First-principles data

a Ge dangling bond (backed by three Ge) near the interface of SiO2 on Ge(001), 1.1 Å into the Ge from interface 2, total charge 0, reaction: Ge-H → bare Ge + H in a nearby bond
functional: r²SCAN + harmonic transition-state theory
remark: one path at one site in one model; only H's modes are counted; no tunnelling; not checked against measurements
forward-rate isotope ratio, H over D, at T = 125 °C: 1.9
forward-rate isotope ratio, H over D, at T = 400 °C: 1.6

germanium dangling bond back-bonded to three germanium atoms near the interface of GeO2 with Ge(001), 1.5 Å into the Ge from interface 2, total charge 0, reaction: Ge-H → H in one of that atom's back bonds
functional: r²SCAN + harmonic transition-state theory
remark: one path at one site in one model; only H's modes are counted, with one too many at the saddle; no tunnelling; not checked against measurements
forward-rate isotope ratio, H over D, at T = 125 °C: 1.3
forward-rate isotope ratio, H over D, at T = 400 °C: 1.1
reverse H/D kinetic isotope effect at 125 °C: 1.0
reverse H/D kinetic isotope effect at 400 °C: 1.0

an As dangling bond (backed by two Ga and one As) near the interface of Al2O3 on As-terminated GaAs(001), 1.6 Å into the GaAs from interface 2, the lower As-terminated (001) face of GaAs against Al2O3, total charge +1, reaction: As-H + H in a bond of the channel → bare As + H2
functional: r²SCAN + harmonic transition-state theory
remark: one path at one site in one model; a route with other bond changes is lower; the bonds that change differ from those named; an end point may not be fully relaxed; only H's modes are counted, with one too many at the saddle; no tunnelling; not checked against measurements
forward-rate isotope ratio, H over D, at T = 125 °C: 1.8
forward-rate isotope ratio, H over D, at T = 400 °C: 1.3

single nitrogen vacancy near the interface of fully strained Al0.25Ga0.75N on (0001)-oriented GaN, 3.5 Å into the Al0.25Ga0.75N from interface 1, the Ga face, (0001), of GaN against Al0.25Ga0.75N, total charge +2, reaction: H in the N vacancy → the vacancy + H on a nearby anion
functional: r²SCAN + harmonic transition-state theory
remark: one path at one site in one model; only H's modes are counted; no tunnelling; not checked against measurements
forward-rate isotope ratio, H over D, at T = 125 °C: 1.2
forward-rate isotope ratio, H over D, at T = 400 °C: 1.3
reverse H/D kinetic isotope effect at 125 °C: 4.1
reverse H/D kinetic isotope effect at 400 °C: 2.4

Si₂Ge≡Ge• centre near the SiO2/relaxed Si0.5Ge0.5(001) interface, 0.5 Å into the Si0.5Ge0.5 from interface 2, total charge 0, reaction: Ge-H + HF → Ge-F + H2
functional: r²SCAN + harmonic transition-state theory
remark: one path at one site in one model; only H's modes are counted; no tunnelling; not checked against measurements
forward-rate isotope ratio, H over D, at T = 125 °C: 3.2
forward-rate isotope ratio, H over D, at T = 400 °C: 2.1